r²SCAN predicts that CdBa (110) (#221) (8.8 Å film) has a work function of 2.50 eV.
HSE06 predicts that Pb3Au (100) (#121) (9.0 Å film) has a work function of 3.81 eV.